Calculated properties

compound; space group; case; theory; remark; result; experiment
PbHgS2; #160; (11-20) facet, 4.1 Å slab; HSE06@PBE; -; electron affinity 3.02 eV; -
M-type LuTaO4; C2/c; Ca substituting for Lu, 1 in 4; WC; doubtful: the moment doesn't fit the electron count, so bands are partly filled on this k-mesh; "net spin magnetic moment per cell 0.868 μ_B; max. atomic spin moment m_s 0.086 μ_B"; -
4H-Ag; -; (10-10) facet, 10.2 Å slab; PBE; -; "average nearest-neighbor distance 2.895 Å; extent of the slab's atomic coordinates along the surface normal 9.033 Å; shortest interatomic contact 2.865 Å"; -
Si2CGe; P3m1; (11-20) surface, 3.5 Å film; PBEsol; -; "average nearest-neighbor distance 1.930 Å; extent of the slab's atomic coordinates along the surface normal 2.709 Å; shortest interatomic contact 1.791 Å"; -
Ge4SnSiN8; Pm; -; revPBE; -; calculated bandgap 1.97 eV; -
TaVO5; P21/m; (010) surface, 7.5 Å film; r2SCAN; -; "average nearest-neighbor distance 1.759 Å; extent of the slab's atomic coordinates along the surface normal 6.201 Å; shortest interatomic contact 1.592 Å"; -
MgMnMo2N4; #164; (11-20) facet, 4.3 Å slab; r2SCAN; -; calculated bandgap 0.00 eV; -
BiAsSe2Te; #160; -; LDA; -; calculated bandgap 0.35 eV; -
YScTa2O8; P2; neutral Ta vacancy (site 1 of 2), 24-atom cell; r2SCAN; -; net spin magnetic moment per cell 5 μ_B; -
ordered Mg0.5Cd0.5ZnSnO4; #6; -; PBE; -; "density 5.899 g/cm^3; average nearest-neighbor distance 2.000 Å; lattice parameter a 5.226 Å; length of lattice vector b 3.245 Å; cell length c 10.51 Å; angle β between the conventional lattice vectors a and c 90.25 °"; -
zinc blende CuCl; -; -; HSE06; doubtful: the cells may differ in a second way, such as a distortion that only some of them made, so their differences needn't come from the stated change; calculated bandgap 2.35 eV; band gap = 3.4 eV (0 K)
YSc3Cu4; #229; -; PBEsol; -; formation energy from the elements -0.24 eV/atom; -
ordered In0.25Ga0.75Se0.25S0.75; #156; arsenic substituting for selenium (As_Se), site fraction 1/4; PBE0+D3(BJ); -; calculated energy gap between occupied and unoccupied states 0.000 eV; -
ordered Mg0.5Cd0.5O; #123; -; revPBE+D3(BJ); -; volume 11.8 Å³ per atom; -
In6C3TeS2; #8; -; MACE-MPA-0 (machine-learned potential); -; formation energy from the elements 0.35 eV/atom; -
CdNi2O4; #227; -; PBEsol; -; net spin moment 0.28 μB/atom; -
ordered In0.5Al0.5Sb; #160; (11-20) facet, 6.8 Å slab; PBEsol; -; ionization potential (IP) 4.82 eV; -
MoNi; -; (001) slab, ~11 Å thick ({001} of the parent tetragonal lattice), outermost Mo replaced by Nb; PBE; -; work function φ 4.17 eV; -
FeNiB2; #31; -; PBE; -; "lattice parameter a 3.073 Å; length of lattice vector b 5.201 Å; cell length c 3.963 Å; density 7.140 g/cm^3; average nearest-neighbor distance 1.967 Å; shortest interatomic contact 1.845 Å"; -
KNiPS4; #136; neutral phosphorus vacancy defect (Vac_P), calculated in a cell of 28 atoms; WC; -; "net spin magnetic moment per cell 1 μ_B; max. atomic spin moment m_s 0.535 μ_B"; -
InGaN2; P3m1; (11-20) surface, 8.4 Å film; PBEsol; -; ionization potential (IP) 5.46 eV; -
NiCu2Zn; #123; neutral antisite zinc on the nickel sublattice (Zn_Ni), calculated in a cell of 32 atoms; PBE; -; "mean outward relaxation of the nearest neighbours around the defect 0.031 Å; largest host-atom relaxation distance 0.065 Å"; -
RuPtCu2Al8; #21; neutral aluminum vacancy defect (Vac_Al) (next to 11 Al, 2 Cu and 2 Pt), 36-atom host supercell, chemical potentials taken from the elemental phases; PET-OMat-S (machine-learned potential); -; ΔE_f 0.88 eV; -
ZnO; #136; -; PBE; doubtful; ε(0) 10.3; ZnO (wurtzite, P63mc): static permittivity = 9
RuCoAl2; #123; -; PBEsol; -; formation energy from the elements -0.62 eV/atom; -
BiBr3; #12; 2D form, layer number N = 1; rev-vdW-DF2; -; harmonic mean of the directional hole effective masses 2.444 mₑ; -
In2TeSe; P3m1; sheet, 3 layers; r2SCAN+D3(BJ); doubtful; electron affinity 4.55 eV; -
m-Li2ZrO3; -; (010) facet, 9.1 Å slab; HSE06@PBE; -; electron affinity 1.78 eV; -
ordered HgS0.5Se0.5; #8; (010) facet, 4.3 Å slab; PBE; -; electron affinity 3.79 eV; -
WS2; P63/mmc; -; HSE06; -; calculated minimum direct band gap 2.345 eV; smallest direct gap = 2.0 eV (300 K, A exciton transition energy, exciton binding not added)
WRuO4; -; (010) film, about 14 Å thick ({110} on the underlying tetragonal axes), with S for the outermost O; PBE; -; near-Fermi-level density of states (DOS, window half-width ≈ 0.2 eV) 0.483 states/eV per atom; -
ordered Sb2Se1.5Te1.5; #2; neutral tellurium vacancy defect (Vac_Te) (6-fold site), calculated in a cell of 30 atoms; PBE+D3(BJ); -; "mean outward relaxation of the nearest neighbours around the defect -0.196 Å; largest host-atom relaxation distance 0.291 Å"; -